First-principles data

gas-phase ligand exchange Ru(CH2CHCH2)2(cod) + SiH3N(CH3)2 → Ru(CH2CHCH2)(N(CH3)2)(cod) + SiH3CH2CHCH2, cod: 1,5-cyclooctadiene by ωB97X-D3(BJ) => entropy of the singlet-path transition state relative to the isolated reactants at 298 K and 1 bar -214.4 J/(mol K), zero-point contribution to the transition-state enthalpy relative to the separated reactants, singlet path 8.4 kJ/mol
vapor-phase conversion of ZrF4 and SiCl4 into ZrClF3 and SiCl3F by exchange of ligands by ωB97X-D3(BJ) => entropy of the singlet-path transition state relative to the isolated reactants at 298 K and 1 bar -163.8 J/(mol K), zero-point contribution to the transition-state enthalpy relative to the separated reactants, singlet path 3.8 kJ/mol
gas-phase ligand exchange Hf(N(CH3)2)4 + SiH2Cl2 → Hf(N(CH3)2)3Cl + SiH2ClN(CH3)2 by ωB97X-D3(BJ) => TS entropy at 298 K and 1 bar relative to separated reactants (singlet pathway, step 2 of 2) -219.9 J/(mol K), ZPE contribution to ΔH‡ referenced to infinitely separated reactants (singlet channel, step 2 of 2) 13.1 kJ/mol
the gas-phase reaction Ru(EtCp)(dmpd) + Si(NH2)4 → Ru(EtCp)(NH2) + Si(NH2)3(CH(C(CH2)(CH3))2), second reactant: a molecular model of an amino group; surface modeled: silicon nitride; dmpd: 2,4-dimethylpentadienyl by ωB97X-D3(BJ) (remark: another of the model's groups binds in the highest saddle, which may lie too low) => TS entropy at 298 K and 1 bar relative to separated reactants (singlet pathway, step 1 of 2) -197.1 J/(mol K), ZPE contribution to ΔH‡ referenced to infinitely separated reactants (singlet channel, step 1 of 2) 7.0 kJ/mol
gas-phase ligand exchange CoCl2 + Al(N(CH3)2)3 → Co(N(CH3)2)Cl + Al(N(CH3)2)2Cl by ωB97X-D3(BJ) => transition-state entropy at 298 K and 1 bar (relative to the separated reactants, quartet path) -168.2 J/(mol K), zero-point contribution to the transition-state enthalpy (relative to the separated reactants, quartet path) 7.6 kJ/mol
gas-phase ligand exchange Ti(CH3)CpCl2 + Al(CH3)3 → Ti(CH3)2CpCl + Al(CH3)2Cl by ωB97X-D3(BJ) => TS entropy at 298 K and 1 bar relative to separated reactants (singlet pathway, step 2 of 2) -196.3 J/(mol K), ZPE contribution to ΔH‡ referenced to infinitely separated reactants (singlet channel, step 2 of 2) 5.7 kJ/mol
the gas-phase ligand exchange Pt(CH2CHCH2)2 + AlH3 → PtH(CH2CHCH2) + AlH2(CH2CHCH2) by ωB97X-D3(BJ) => TS entropy at 298 K and 1 bar relative to separated reactants (singlet pathway, step 1 of 2) -158.2 J/(mol K), ZPE contribution to ΔH‡ referenced to infinitely separated reactants (singlet channel, step 1 of 2) 9.6 kJ/mol
protonolysis reaction RuCl2(CO)3(g) + N2H4(g) → Ru(NH2NH)Cl(CO)3(g) + HCl(g) by ωB97X-D3(BJ) => TS entropy at 298 K and 1 bar relative to separated reactants (singlet pathway, step 2 of 2) -164.1 J/(mol K), ZPE contribution to ΔH‡ referenced to infinitely separated reactants (singlet channel, step 2 of 2) -3.5 kJ/mol
gas-phase protolysis Ru(CH3)Cp(CO)2 + CH3OH → Ru(CH3O)Cp(CO)2 + CH4 by ωB97X-D3(BJ) => TS entropy at 298 K and 1 bar relative to separated reactants (singlet pathway, step 1 of 2) -167.0 J/(mol K), ZPE contribution to ΔH‡ referenced to infinitely separated reactants (singlet channel, step 1 of 2) -8.7 kJ/mol
vapor-phase conversion of TaH(CH3)2Cl2 and BH3 into TaH2(CH3)Cl2 and BH2CH3 by exchange of ligands by ωB97X-D3(BJ) => TS entropy at 298 K and 1 bar relative to separated reactants (singlet pathway, step 2 of 2) -181.1 J/(mol K), ZPE contribution to ΔH‡ referenced to infinitely separated reactants (singlet channel, step 2 of 2) 25.7 kJ/mol